DFT results

| formula | space group | system | theory | remark | substitution energy [eV] |
|---|---|---|---|---|---|
| WSeTe | P63mc | As substituting for Se, 1 in 8 | r2SCAN+D3(BJ) | - | 1.39 |
| TaRu | R-3m | Sc substituting for Ta, 1 in 16 | MACE-MPA-0 (machine-learned potential) | - | -0.34 |
| Rh6B2Sn5 | P-62m | C_B center (site 1 of 2), on 1 of 4 sublattice sites | DFT (LDA) | doubtful: it includes the strain energy of another functional's geometry | 1.63 |
| NbWMo2S8 | Pmm2 | As substituting for S (next to 1 Mo and 2 Nb), 1 in 16 | rev-vdW-DF2 | - | 2.31 |
| AlB2-type niobium diboride | - | Ta_Nb center, +1.2% biaxial strain in the (0001) plane, 1/8 doping | DFT-PBEsol | - | 0.20 |
| beta-silver selenide | - | Te_Se center, on 1 of 8 sublattice sites | BLYP+D3 | doubtful: it includes the strain energy of another functional's geometry | 0.32 |
| SnGe3Si2N8 | R3m | Al_Si center (6-fold site), on 1 of 4 sublattice sites | PET-OMat-S+D3(BJ) (machine-learned potential) | - | 0.74 |
| C54 TiSi2 | Fddd | Mo substituting for Ti, 1 in 12 | DFT-PBEsol | - | 0.17 |
| LaAgHf2O6 | Pmn21 | Cl_O center (site 3 of 4), on 1 of 24 sublattice sites | DFT-PBEsol | doubtful: it includes the strain energy of another functional's geometry | 4.47 |
| SnGeSSe | Pm | In_Ge center (next to 3 S), on 1 of 8 sublattice sites | rVV10 | - | 0.07 |
| LaYCu2Sb4 | P4mm | Zr substituting for La, 1 in 4 | r2SCAN+D3(BJ)-ATM | doubtful: it includes the strain energy of another functional's geometry | 1.98 |
| TiNbInC | P-6m2 | Ag_In center (next to 6 In and 6 Nb), on 1 of 8 sublattice sites | SevenNet-0 (machine-learned potential) | - | 0.32 |